First-principles data

Task: estimate the transition-state theory on optB88-vdW//r²SCAN+rVV10 result for the reaction O-H* + Mo(NMe2)4 → O-Mo(NMe2)3* + HNMe2 (with further changes of bonds; Mo(NMe2)4 = tetrakis(dimethylamido)molybdenum) on a-Ta₂O₅ with a surface OH coverage of 4.7 per nm² (1.27 nm² cell, gas at 10 Pa) (remark: r2SCAN+rVV10 missed its lab check on sticking probabilities; a spin crossing wasn't calculated; its electronic state is in doubt; one patch of a glass that a learned potential made; other bonds change too; the path was followed in a higher electronic state; the slab has a lower form; with estimated vibrations).
Answer: log10 of the site-normalised net rate (s⁻¹) at 150 °C, parallel reactions not considered 4.2, log10 of the site-normalised net rate (s⁻¹) at 250 °C, parallel reactions not considered 4.1, log10 of the site-normalised net rate (s⁻¹) at 350 °C, parallel reactions not considered 3.7 and log10 of the site-normalised net rate (s⁻¹) at 450 °C, parallel reactions not considered 3.1